First-principles data

BaMg5Pt2 (space group No. 71) by HSE06 => electronic DOS in a window of about ±0.2 eV centered on the Fermi energy 0.460 states/eV per atom
LaPd2Au (space group Pmma), (001) surface, 6.8 Å film by GGA-PBEsol => electronic DOS in a window of about ±0.2 eV centered on the Fermi energy 0.552 states/eV per atom
Ir8Pt (space group I4/mmm), (101) surface, 13.9 Å film by HSE03 => electronic DOS in a window of about ±0.2 eV centered on the Fermi energy 0.900 states/eV per atom
Co2Pt3Cu (space group P4/mmm) by r²SCAN => electronic DOS in a window of about ±0.2 eV centered on the Fermi energy 0.675 states/eV per atom, spin polarisation of the electronic states near the Fermi level -54.17 %, maximum local spin moment 2.150 μ_B
Ta2RuN3(10-10) surface (space group No. 189), 4.4 Å film by GGA-PBEsol => electronic DOS in a window of about ±0.2 eV centered on the Fermi energy 0.993 states/eV per atom
La5Ag4Al(110) surface (space group No. 123), 10.6 Å film by r²SCAN => electronic DOS in a window of about ±0.2 eV centered on the Fermi energy 0.943 states/eV per atom
MoPd7 (space group I4/mmm), (100) surface, 5.8 Å film by r²SCAN => electronic DOS in a window of about ±0.2 eV centered on the Fermi energy 1.123 states/eV per atom
Y5CuGa4(101) surface (space group No. 123), 13.7 Å film by r²SCAN => electronic DOS in a window of about ±0.2 eV centered on the Fermi energy 0.597 states/eV per atom